DFT results

Formula & Space group & Functional & Remark & Energy relative to the composition-weighted average of Mg3B2S6 and Mg3Al2S6 in their Pnnm forms [meV/atom] \\
\hline
Mg6Al3BS12 & Pm, monoclinic & PBE0 & doubtful: it includes the strain energy of another functional's geometry & 3.016 \\
Mg6AlB3S12 & Pm, monoclinic & PBE0 & doubtful: it includes the strain energy of another functional's geometry & 8.888 \\